Simulation summary

Compound & Case & Theory & Result \\
\hline
[Pb(C$_{2}$H$_{3}$O$_{2}$)(H$_{2}$O)$_{3}$]⁺ cation in water & roughly square pyramidal, singlet, ligand bound by 2 carboxyl O; ligand, in any protonation state: acetate & ωB97M-V/SMD//B3LYP-D4 with no outer waters & partial charge on Pb from IAO population analysis 1.33 e; intrinsic atomic orbital charge on the acetate ligand -0.67 e; mean IAO partial charge on the H₂O ligands 0.11 e; intrinsic atomic orbital (IAO) charge of the most positive hydrogen 0.427 e \\
aqueous [Pb(NH3)3(H2O)2]²⁺ & roughly square pyramidal, singlet & ωB97M-V/SMD//B3LYP-D4 with no outer waters & partial charge on Pb from IAO population analysis 1.21 e; average ammine ligand charge (IAO) 0.21 e; mean IAO partial charge on the H₂O ligands 0.08 e; intrinsic atomic orbital (IAO) charge of the most positive hydrogen 0.419 e \\
aqueous [Pb(C$_{3}$H$_{4}$N$_{2}$)(H$_{2}$O)$_{3}$]²⁺ ion & distorted seesaw, singlet, ligand bound by 1 ring N, protonated at ring N; ligand, in any protonation state: imidazole & ωB97M-V/SMD//B3LYP-D4 with no outer waters & partial charge on Pb from IAO population analysis 1.36 e; intrinsic atomic orbital charge on the imidazole ligand 0.26 e; mean IAO partial charge on the H₂O ligands 0.13 e; intrinsic atomic orbital (IAO) charge of the most positive hydrogen 0.433 e \\
[Pb(C$_{6}$H$_{4}$N$_{3}$)(H$_{2}$O)$_{5}$]⁺ cation in water & roughly pentagonal pyramidal, singlet, ligand bound by 1 ring N; ligand, in any protonation state: benzotriazole & ωB97M-V/SMD//B3LYP-D4 with no outer waters & partial charge on Pb from IAO population analysis 1.27 e; intrinsic atomic orbital charge on the benzotriazole ligand -0.59 e; mean IAO partial charge on the H₂O ligands 0.06 e; intrinsic atomic orbital (IAO) charge of the most positive hydrogen 0.420 e \\